Calculated properties

| Formula | Symmetry | Case | Theory | Remark | Result |
|---|---|---|---|---|---|
| Q³ α-cristobalite SiO2(101) surface (4.9 SiOH nm⁻²) | - | band of the Hf-O stretch of OH bonded to Hf (mixed with the antisymmetric Hf-O stretch of O bonded to two Hf; one mode per cell) at the reacting site after the step Hf-O-H* + HfCl4 → Hf-O-HfCl3* + HCl (earlier: HfCl4 binds at O-H and loses Cl as HCl, then H2O replaces the grafted group's Cl with OH, releasing HCl (three times)), 1.6 nm² cell | DFT-PBEsol | the product may have lower forms | mean length of the stretching bonds 1.961 Å |
| SiH3N(CH3)2* → SiH2N(CH3)2* + H* step on Ni-terminated δ-Ni2Si(100), indexed with b < a < c, at an Cl precoverage of 5.7 nm⁻² | - | 1.05 nm² cell | harmonic transition-state theory on RPBE//rev-vdW-DF2 | the layer rearranges into a higher form than its reference, and a lower one may exist; may be too fast, as any rise to the separated fragments isn't counted | log10 of the reaction probability per collision from the gas (300 °C, if the layer doesn't block it) -0.4 |
| the transition state of the gas-phase insertion Si(CH3)3(N(CH3)2) + SiHCl → CH3N(CH3)Si(CH3)2SiHClCH3 | - | singlet path | ωB97X-D3(BJ) | - | magnitude of the imaginary frequency 303 cm-1; total Hirshfeld charge on the first reactant's atoms 0.15 e |
| As on Ga's site near the interface of pseudomorphic In0.5Ga0.5As on InP(001) | - | 8.1 Å into the In0.5Ga0.5As from interface 1, at a site bonded to 4 As, Fermi level at the VBM of In0.5Ga0.5As, against grey As and α-Ga | DFT-HSE06 | one site in one model; a hybrid's energy for a metal is a doubtful reference; not checked against measurements | formation energy (charge +2) 1.63 eV; formation energy (charge +1) 1.80 eV; formation energy (charge 0) 2.26 eV |
| reaction Rh(cod)(Cp)* → Rh(Cp)* + cod* on Rh(211) precovered with 7.3 CO per nm² | - | 1.78 nm² cell, cod: 1,5-cyclooctadiene | optB88-vdW//rev-vdW-DF2 | the same calculation in rev-vdW-DF2 missed its lab check on clean surfaces' barriers; the barrier may be far too high, as the path may not begin at the reactant's lowest pose; DFT didn't follow the whole path | energy of the transition state relative to the gas-phase reactant -0.88 eV |
| monoclinic HfO2 | P21/c | C on O's site next to In on Hf's site, in its lowest form at each charge | DFT-HSE06 | the supercell may bias an open shell's anisotropy; not checked against measurements | slope of the formation energy with tensile biaxial strain in the (001) plane (charge 0) -100 meV/%; slope of the formation energy with tensile strain under uniaxial stress along [100] (charge 0) -76 meV/% |
| gaseous ethylamine (EtNH2) | - | C atom (bonded to 3 H and C), isolated molecule | all-electron r²SCAN ΔSCF on r²SCAN+rVV10 geometries | - | core-level C 1s binding-energy shift (relative to C bonded to 4 H in gaseous CH4) -0.25 eV |
| SiH2I on Co/Si-terminated CoSi(100) with preadsorbed acac (2.6 nm⁻²) | - | 1.56 nm² cell, acac: acetylacetonate | RPBE//rev-vdW-DF2 | the same calculation in rev-vdW-DF2 missed its lab check on clean surfaces | formation energy (against SiH4(g), HI(g) and H2(g)) -0.87 eV |
| Y/W co-substituted Pca2₁ HfO2 (Y on 12.5% of cation sites, W on 6.25% of cation sites) | - | stress-free, one quasi-random Hf26Y4W2O64 cell | DFT-HSE06 | not checked against measurements | Hill bulk modulus 182 GPa; Hill shear modulus 99 GPa |
| NiSi2 | No. 225 | Ga substitutional on Si, rich limits set by the pure elements or spontaneous vacancies, ignoring other compounds | DFT-r2SCAN | not checked against measurements | solution energy (Ni-rich, Ga from bulk Ga) -0.54 eV; solution energy (Si-rich, Ga from bulk Ga) -0.37 eV |
| gaseous ZnCl2(PMe3) | - | name: dichloro(trimethylphosphine)zinc | binary-encounter-Bethe (BEB) theory on G0W0 levels//ωB97X-D3(BJ) | not checked against measurements | total electron-impact ionization cross section at 70 eV 22.6 Å²; total electron-impact ionization cross section at 100 eV 21.9 Å²; total electron-impact ionization cross section at 200 eV 17.5 Å²; total electron-impact ionization cross section at 500 eV 10.5 Å²; total electron-impact ionization cross section at 1000 eV 6.45 Å² |
| HfZrO4 | Pc | C on O's site next to Y on Hf's site, polar orthorhombic phase, Hf and Zr in alternate (001) planes, charge +1, at a 3-fold site of O, C1 symmetry, local vibrational mode: the only one | PBEsol at r²SCAN's lattice | its lab check passed, but had no case like this | harmonic wavenumber 944 cm-1 |
| layered hexagonal (held flat) BeO with Zn on 25% of the cation sites | - | stress-free, one quasi-random Be36Zn12O48 cell | r²SCAN+rVV10 | - | volume per cation site 17.57 Å³; c/a ratio 1.765 |
| GaP | - | complex formed by a Cd substitutional on Ga and a vacancy on the P sublattice, charge +1, spin 1/2, about Cs symmetry, nucleus: Ga with 4 P at 2.36 to 2.39 Å, 3.68 Å from the atom with the most spin, mean of 2 alike, the higher in isotropic coupling's size of 2 such | r²SCAN on HSE06 geometries | this charge is never the stable one; the isotropic part lacks core polarization; in a test radical the isotropic part was over 25% off the all-electron value | isotropic ⁶⁹Ga hyperfine coupling a 26.3 MHz; axial ⁶⁹Ga hyperfine coupling b (A∥ = a + 2b) 2.06 MHz |
| Y on Mo's site in amorphous MoN | - | mean over sites | DFT-r2SCAN | not checked against measurements; a learned potential made the glass; the glass settled further at some sites; only 2 sites gave a value; sites were chosen for an easy hop of the host's atom | binding energy to a neighbouring Mo vacancy (positive if they attract) 1.57 eV; activation energy of the vacancy hop relative to Mo's own (barrier difference less binding) -2.48 eV |
| nitrogen vacancy with an added fluorine atom near the interface of SiO2 deposited on the polar faces of GaN | - | 5.9 Å into the GaN from interface 2, the N face, (000-1), of GaN against SiO2 | DFT-r2SCAN | one site in one model; not checked against measurements | binding energy (positive if bound) relative to a free F atom (charge +2 before and after) 6.45 eV; binding energy (positive if bound) relative to a free F atom (charge +1 before and after) 4.02 eV; binding energy (positive if bound) relative to a free F atom (charge 0 before and after) 4.51 eV; binding energy (positive if bound) relative to a free F atom (Fermi level at the VBM of GaN) 6.34 eV; binding energy (positive if bound) relative to a free F atom (Fermi level at mid-gap of GaN) 5.16 eV; binding energy (positive if bound) relative to a free F atom (Fermi level at the CBM of GaN) 4.50 eV |
| AlN | - | complex formed by a Li substitutional on Al and a S substitutional on N, charge 0, spin 1/2, about Cs symmetry, nucleus: Al with 4 N at 1.89 to 1.90 Å, 1.89 Å from the atom with the most spin | r²SCAN on HSE06 geometries | the isotropic part lacks core polarization | isotropic ²⁷Al hyperfine coupling a -24.9 MHz; axial ²⁷Al hyperfine coupling b (A∥ = a + 2b) 0.47 MHz |
| ordered Mg0.5Zn0.5O | No. 26 | B substitutional on Mg, an ordered alloy | HSE06 + a hydrogenic model with r²SCAN's band mass | the host's gap may be too narrow; this method missed its lab check | transition level above valence band (+1/0) 3.78 eV; transition level below conduction band (+1/0) 0.08 eV |
| interstitial O near the interface of orthorhombic Hf0.5Zr0.5O2(100) on amorphous Al2O3 | - | 0.6 Å into the orthorhombic Hf0.5Zr0.5O2 from interface 1, bonded to 1 Hf + 1 O + 1 Zr at charge 0, bonded to 2 Al + 1 Hf + 1 Zr at charge -2 | DFT-r2SCAN | one site in one model; shallow levels aren't counted; the defect moves or rebonds away from this site; its depth differs with its charge | stable charge with the Fermi level at the VBM of orthorhombic Hf0.5Zr0.5O2 0.00 e; stable charge with the Fermi level at the CBM of orthorhombic Hf0.5Zr0.5O2 -2 e |
| CMo2 | No. 60 | manganese impurity atoms dissolved, rich limits set by the pure elements or spontaneous vacancies, ignoring other compounds | PBEsol on r²SCAN geometries | not checked against measurements; this route is in doubt | equilibrium activation energy of diffusion as an interstitial, from its most stable site (Mo-rich) 4.19 eV; equilibrium activation energy of diffusion as an interstitial, from its most stable site (C-rich) 4.49 eV |
| non-crystalline La2Hf2O7 | - | reaction La-O + HCl → La-Cl + H-O of one molecule with one La-O bond, at one 2.41 Å bond picked for a low transition state and for a low product, with the attacked La bonded to 6 O, and the leaving O to 1 Hf and 2 La at angles of 86° and 117° to the bond, before the molecule comes | r²SCAN+rVV10 | a learned potential made the glass | Bader charge of the attacked La 2.13 e; Bader charge of the leaving O -1.35 e |
| rutile GeO2 (P42/mnm) doped with Ta on 4.17% of the Ge sites (1.5×10²¹ cm⁻³) | - | periodic array of neutral dopants, at the undoped r2SCAN lattice, no spin-orbit coupling | TASK on r²SCAN geometries | not checked against measurements | calculated mean energy of the majority-spin impurity band in the gap (above the valence band edge) 3.42 eV; calculated bottom of the majority-spin impurity band in the gap (above the valence band edge) 3.40 eV; calculated top of the majority-spin impurity band in the gap (above the valence band edge) 3.44 eV; filling of the majority-spin impurity band in the gap 100 %; share on Ta of the majority-spin impurity band in the gap 77 %; share on Ta's neighbors of the majority-spin impurity band in the gap 4 % |
| SiO2/Si0.75Ge0.25(001) interface with the Si0.75Ge0.25 strained to Si | - | Si dangling bond (backed by two Si and one Ge, a centre of the Pb family) with added F near the interface, 0.9 Å into the Si0.75Ge0.25 from interface 1 | DFT-HSE06 | one site in one model; the site was built around H, so may be tight; a lower structure may be missing; not checked against measurements | binding energy (positive if bound) relative to interstitial F 8.4 Å into the Si0.75Ge0.25 (Fermi level at the VBM of Si0.75Ge0.25) 2.60 eV; binding energy (positive if bound) relative to interstitial F 8.4 Å into the Si0.75Ge0.25 (Fermi level at mid-gap of Si0.75Ge0.25) 3.06 eV; binding energy (positive if bound) relative to interstitial F 8.4 Å into the Si0.75Ge0.25 (Fermi level at the CBM of Si0.75Ge0.25) 2.47 eV |
| GaN | - | complex formed by a Ca substitutional on Ga and a Ge substitutional on Ga, charge +1, spin 1/2, about C1 symmetry, nucleus: Ca with 4 N at 2.19 to 2.27 Å, part of the defect, 2.25 Å from the atom with the most spin | DFT-HSE06 | the isotropic part lacks core polarization | principal ⁴³Ca hyperfine value (smallest in size) -8.35 MHz; principal ⁴³Ca hyperfine value (middle in size) -8.45 MHz; principal ⁴³Ca hyperfine value (largest in size) -29.5 MHz |